DFT results

Task: estimate the WC result for Zr4CoNi (No. 97).
Answer: density of states within about 0.4 eV of the Fermi level 1.216 states/eV per atom

Q: What does hybrid DFT (HSE06) give for HfMoGe (Pnma) (-1% biaxial strain in the (010) plane)?
A: The density of states within about 0.4 eV of the Fermi level is 0.314 states/eV per atom, the energy relative to the unstrained cell is 2.789 meV/atom and the mean in-plane stress, positive in tension is -2.715 GPa.

Task: estimate the DFT (r2SCAN) result for Ca2YSe3 (No. 12).
Answer: density of states within about 0.4 eV of the Fermi level 0.307 states/eV per atom and highest zone-centre vibration of the computed cell 219.4 cm⁻¹

Q: What does DFT-PBEsol give for Ag3O2 (R-3m)?
A: The density of states within about 0.4 eV of the Fermi level is 0.535 states/eV per atom and the highest zone-centre vibration of the computed cell is 561.3 cm⁻¹.